According to HSEsol, Sc16Ge7SbSe32 (P-43m, no. 215) has a magnetization M of 0.00 μB per atom.
At the r²SCAN, against HSE06's band edges level, interstitial Cu in InAlN2 (Pna21) shows a deepest defect level measured from the nearest band edge of 0.45 eV.
According to r2SCAN, Zr3TiN4 (R-3m, no. 166) has a ΔHf of -1.90 eV per atom.
According to the study of doping limits (r²SCAN+rVV10, against HSE06's band edges), Mg2SeS (P-4m2, no. 115) has an n-type Fermi-level pinning position below the conduction band edge of -0.74 eV, a p-type Fermi-level pinning energy above the valence-band maximum of 0.38 eV and a min(n-type doping limit below CBM, p-type doping limit above VBM) of -0.74 eV.
At the r²SCAN+rVV10 level, the (10-1) surface plane of VGa15Bi8P8 (C2, no. 5) shows a surface energy of 0.83 J/m^2.
According to HSE06, Cs3Sr2F7 (I4/mmm, no. 139) has a calculated Eg (direct) of 7.91 eV.
According to r²SCAN+U, Fe8VO4(PO4)7 (P1, no. 1) has a volume of 16.4 Å3/atom.
According to r2SCAN, the (110) surface plane of cubic Heusler Ni2MnGa has an E_vac − EF of 4.67 eV.